{"formula": "GaLa₅Se₄", "sg": "#87", "case": "(100) slab, 4.8 Å thick film", "xc": "r2SCAN+D4", "remark": "doubtful: it includes the strain energy of another functional's geometry", "specific surface energy [J m⁻²]": 0.99}